DFT results

compound, case, theory, remark, reaction energy [eV]
As dangling bond with two Ga and one Al back bonds near the interface between Al2O3 and As-terminated GaAs(001), "1.0 Å into the GaAs from interface 2, the lower As-terminated (001) face of GaAs against Al2O3, total charge 0, reaction: As-H + H2O → As-OH + H2", HSE06, one path at one site in one model; not checked against measurements, -0.18
oxygen vacancy near the interface of (0001)-oriented GaN with Al2SiO5, "1.1 Å into the amorphous Al2SiO5 from interface 2, the N face, (000-1), of GaN against Al2SiO5, total charge 0, reaction: among the atoms of the O vacancy + H2, a step that breaks Al-Si and H-H and forms Al-H, Al-H, Al-H, O-Si and Si-H", RPBE, one path at one site in one model; not checked against measurements, -0.08
a regular O atom near the interface of HfO2 on Si(001), "0.3 Å into the amorphous HfO2 from interface 1, the upper (001) face of Si against HfO2, total charge +1, reaction: H in a bond of the channel → H on the interface's O", HSE06, one path at one site in one model; not checked against measurements, 0.59
Ga dangling bond back-bonded to three N atoms near the interface of SiO2 on the polar faces of Al0.25Ga0.75N, "0.6 Å into the Al0.25Ga0.75N from interface 1, the metal face, (0001), of Al0.25Ga0.75N against SiO2, total charge 0, reaction: among the atoms of Ga-H + HF, a step that breaks Ga-H and O-H and forms Al-F, Ga-O, Ga-O and H-H", r²SCAN, one path at one site in one model; may include a change elsewhere in the stack; not checked against measurements, 0.49